Calculated properties

We ran LAK ΔSCF on r2SCAN geometries on an O atom (neighbours Zn at 1.80 Å (which has 3 O), Zn at 1.84 Å (3 O), In at 2.13 Å (6 O); 3.55 Å from the defect) at an O vacancy holding one H (charge +1; as H on metal; the missing O was bonded to 2 In and 1 Zn; nearest metals In at 1.7 Å, In at 2.4 Å, Ga at 3.1 Å, Zn at 3.3 Å and In at 3.6 Å) in reduced-density amorphous InGaZnO4 (ρ = 4.75 g cm⁻³) (remark: not checked against measurements; a learned potential made the glass; without the cell's charged background, about 0.2 eV higher per unit of positive charge) and found that its core-level O 1s binding-energy shift (relative to its element's mean in the defect-free film) is 0.08 eV.